Simulation summary

r2SCAN gives SrSc2Pt3 (space group P4/mmm) a rigidity modulus of 37 GPa and a Young's modulus E of 99 GPa. r2SCAN predicts that the (001) surface plane of triclinic Mn₁₃Ge₂ (space group P-1, no. 2) has a r2SCAN energy change on adsorption of H₂O without dissociation of -0.73 eV. r2SCAN, against HSE06's band edges gives interstitial sulfur (Sᵢ) in tetragonal HgCuAgSiSe₄ (space group I-4, no. 82) an E_C − E_D of 0.68 eV and a distance of the deepest charge transition level from the closer band edge of 0.16 eV. r2SCAN predicts that HfTiO4 (space group P-1) has a calculated density of 7.40 g/cm³, a ΔE vs. competing phases of 16 meV per atom and a cohesive energy per atom of 7.28 eV/atom. Measurements on HfTiO4 (Pbcn) find a density of 7.21 g/cm³. r2SCAN gives a dilute Mn solute in Ti8CN2 (space group C2/m) a ΔH_sol(Mn) of 0.69 eV, a Mn solution enthalpy at saturation of 0.94 eV and a Mn impurity relaxation volume Ω_rel of -4.1 Å3. r2SCAN predicts that Ta2Cr3Si (space group P63/mmc) has a calculated density of 11.14 g/cm³, a ΔE vs. competing phases of 19 meV per atom, a cohesive energy per atom of 5.43 eV/atom and an electronic density of states at the Fermi level N(E_F) of 0.31 per eV per atom. r2SCAN gives a neutral copper monovacancy (VCu) in luzonite (Cu₃AsS₄) a vacancy-induced Δμ_tot of 0.00 μ_B. r2SCAN gives trigonal Zn₂Pd₂Sr₃P₄ (space group P-3m1, no. 164) an incompressibility of 77 GPa. HSE06 predicts that ZnBeSe2 (space group I-42d) has a theoretical E_g (direct) of 3.61 eV and a theoretical band gap with SOC of 3.47 eV. r2SCAN+U gives monoclinic MnNiP₂O₇ (space group C2, no. 5) a ΔE_f of -2.28 eV/atom. r2SCAN gives a neutral oxygen monovacancy (VO) in hexagonal ZrO (O-rich) a formation energy of 5.80 eV. r2SCAN predicts that the (001) surface plane of monoclinic YSb₃O₉ (space group P2₁/m, no. 11) has a surface energy σ of 1.44 J/m². r2SCAN+rVV10 predicts that orthorhombic GaCd₂AgSe₂S₂ (space group Fmm2, no. 42) has an incompressibility of 61 GPa. vdW-DF-cx predicts that trigonal Ta₂HfTe₆ (space group P-31m, no. 162) has a net magnetic moment μ of 0.00 μB/atom. r2SCAN, from the Fermi surface gives hexagonal Ni₃Ti₂Ge (space group P6₃/mmc, no. 194) a mean plasma frequency of 3.10 eV. r2SCAN gives monoclinic CdBa₁₅O₄F₂₄ (space group Cm, no. 8) a calculated density of 4.83 g/cm³, a ΔE vs. competing phases of 72 meV per atom and a cohesive energy per atom of 5.25 eV/atom. r2SCAN+D4 predicts that trigonal CdBi₄Se₇ (space group P-3m1, no. 164) (no spin) has a theoretical E_g (direct) of 0.75 eV. r2SCAN+rVV10 gives PbSnS2 (space group Pmc21) an incompressibility of 37 GPa. r2SCAN gives B2 YMg (space group Pm-3m) a calculated density of 3.39 g/cm³, a ΔE vs. competing phases of -25 meV per atom, a cohesive energy per atom of 3.03 eV/atom and an electronic density of states at the Fermi level N(E_F) of 1.20 per eV per atom. r2SCAN predicts that hexagonal AlFe₃Sc₂ (space group P6₃/mmc, no. 194) has a rigidity modulus of 67 GPa and a Young's modulus E of 166 GPa. the study of a defect (r2SCAN, against HSE06's band edges) predicts that interstitial O in BeZnSi2P4 (space group I-4) has a ΔE_f of the defect at midgap under optimal growth conditions for its formation of 2.52 eV and a formation energy of the interstitial with the Fermi level at midgap, referenced to the pure element of -2.10 eV. r2SCAN predicts that the (01-12) surface of NaCu3Sb2 (space group P-3m1) has a surface energy σ of 0.60 J/m². PBEsol predicts that orthorhombic Nb₃TaC₄ (space group Cmmm, no. 65) has an average volume per atom of 11.0 Å^3/atom. r2SCAN+rVV10 gives the (110) surface of Nb6FeRh (space group Pm-3) a surface energy σ of 3.12 J/m². r2SCAN+U predicts that monoclinic Ti₄Rb₂O₉ (space group C2/m, no. 12) has a net magnetic moment μ of 0.00 μB/atom. r2SCAN+D4 predicts that rhombohedral Hf₂AsTe₂ (space group R-3m, no. 166) has a ΔE_f of -1.06 eV/atom. G0W0 with the Bethe-Salpeter equation (from r2SCAN) predicts that NaNd(CO3)2 (space group Pmc21) (remark: 4f levels left out) has a lowest zero-momentum exciton energy E_X (G0W0/BSE) of 6.03 eV and a theoretical exciton binding energy included in the optical gap of 2.30 eV. r2SCAN+rVV10 gives Tl2SnTe3 (space group Pnma) a net magnetic moment μ of 0.00 μB/atom. r2SCAN predicts that tetragonal Pd₇Mo (space group I4/mmm, no. 139) (remark: the magnetic order is undecided) has a largest atom-resolved magnetic moment of 0.54 μ_B, a saturation magnetization of 0.00 T, a magnitude of the spin polarisation of the Fermi-level density of states of 0.00 % and an E(lowest non-FM order) − E(FM) of -2 meV per magnetic atom. r2SCAN+rVV10 gives monoclinic Sb₂AsS₂ (space group C2/m, no. 12) an area-weighted mean surface energy from the Wulff construction of 0.44 J/m², a percentage area of the main crystallographic form in the equilibrium habit of 35 %, a flatness of the equilibrium crystal habit of 1.81, an elongation of the Wulff shape of 1.08, a particle sphericity from the Wulff construction of 0.88 and a 5 nm particle formation energy of -0.134 eV/atom. PET-MAD predicts that the (210) surface plane of orthorhombic NiNbP (space group Pnma, no. 62) has a machine learning force field (MLFF) energy of nondissociative H₂ adsorption at MLFF-relaxed geometries of -0.24 eV. r2SCAN gives tetragonal In₅PdLa (space group P4/mmm, no. 123) a net magnetic moment μ of 0.00 μB/atom.